DFT results

* Co1 Er2 I2 Sb1 (space group P3m1), neutral I monovacancy: r2SCAN+rVV10 (remark: 4f moments left out) net magnetic moment of the vacancy supercell relative to the pristine supercell 1 Bohr magnetons
* Pd1 W3 (space group P4/nmm): DFT-r2SCAN magnetic moment 0.00 μ_B/atom
* Ba2 Ga1 N2 O1 Sn1 Ta1 (space group P4/nmm): DFT-r2SCAN volume 19.9 Å³ per atom
* Cd1 F1 In3 O5 (space group I2₁2₁2₁): r2SCAN+rVV10 magnetic moment 0.00 μ_B/atom
* Al3 Ge1 P2 (space group I-4m2): DFT-r2SCAN magnetic moment 0.00 μ_B/atom
* Cu4 S3 (space group P6₃/m): DFT-r2SCAN shear modulus G 15 GPa, modulus of elasticity 42 GPa
* Ag2 Cl8 Mg1 Sn2 (space group P-1): r2SCAN+rVV10 volume 23.8 Å³ per atom
* Li10 Mg3 N10 Zn7 (space group Pmn2₁): DFT-r2SCAN calculated band gap Eg 1.21 eV
* O4 Ta1 V1(112) surface (space group I-4m2): DFT-r2SCAN surface energy σ 1.21 J m-2
* O14 P5 Sc1(001) surface (space group Pnma), on: cation: DFT-r2SCAN ΔE_ads(H₂O) at a metal/metalloid cation site -1.27 eV, ΔE_ads(NH₃) at a metal/metalloid cation site -1.57 eV, H₂O adsorption energy minus NH₃ adsorption energy on a metal/metalloid cation 0.30 eV
* Cr1 Cu1 O4 (space group P-1): r2SCAN+U+rVV10 volume 12.5 Å³ per atom
* Ba3 O6 Sc2 (space group I4/mmm): DFT-r2SCAN shear modulus G 49 GPa, modulus of elasticity 126 GPa